MACE-MPA-0 (machine-learned potential) run on Co8Fe2NbW (space group P-4m2) finished: V/N = 12.1 Å³ per atom
PBEsol run on FeMnNi3 (space group Cmcm) (remark: doubtful: the run may have ended in a false, metastable or unconverged electronic or spin state) finished: density of electronic states g(E) within roughly 0.2 eV on either side of the Fermi level = 0.887 states/eV per atom, spin polarization around the Fermi energy = -44.04 %, maximum site-projected spin moment = 3.201 μB
PBEsol+D3(BJ) run on CeAsSb (space group P4/nmm), on the lattice of UAsSb (remark: doubtful: the average over energy may be far from the value at the Fermi level itself, and can even change the other way) finished: density of electronic states g(E) within roughly 0.4 eV on either side of the Fermi level = 1.288 states/eV per atom
HSE03 run on ordered Hf0.5Ti0.5ZrO (space group P1), under 3 GPa pressure finished: computed energy gap = 0.00 eV
vdW-DF2 run on ScZrBi (space group I4/mmm), -4.5% biaxial strain in the (110) plane, other dimensions held finished: density of electronic states g(E) within roughly 0.2 eV on either side of the Fermi level = 1.176 states/eV per atom, strain energy Es = 60.08 meV per atom, mean in-plane stress (negative in compression) = -9.115 GPa
r2SCAN run on Pb4SnTe5 (space group Imm2), at the lattice parameters of Cd4SnTe5 finished: avg. NN distance rNN = 3.029 Å, Pb-site bond length averaged over the 4 nearest neighbours = 3.157 Å
rMGGAC run on A-type yttrium(III) oxide finished: computed direct gap Eg,dir = 5.399 eV; vs measured: Y2O3 (Ia-3): band gap 5.6 eV (approximate)
PBEsol run on CuLaOTe (space group P4/nmm), at the lattice parameters of CuInOTe finished: computed energy gap = 0.84 eV; vs measured: unstrained CuLaOTe (P4/nmm): band gap 2.31 eV (298 K, bulk sample)
PBEsol run on Ge4SSe4Sr (space group Immm) finished: computed direct gap Eg,dir = 0.561 eV
r2SCAN run on Na2Cd2GeSn (space group P-6m2) finished: optical reflectance for 589 nm light = 41.07 %, refractive index at 589 nm = 2.910, imaginary part of the refractive index at 589 nm = 2.113, refractive index at 193 nm = 0.588, imaginary part of the refractive index at 193 nm = 1.791
SevenNet-l3i5 (machine-learned potential) run on IrMoNi (space group P2_1/m), ε_biax = -1.5% in the (001) plane (remark: doubtful: it relaxed to a cell whose proportions differ from the given one's by over 8%) finished: strain energy Es = 2.548 meV per atom, mean in-plane stress (negative in compression) = -2.037 GPa
PBEsol run on HgMg2S2Te (space group Cm) finished: frequency of the lowest Γ-point optical mode (negative values denote imaginary frequencies) = 34.82 cm-1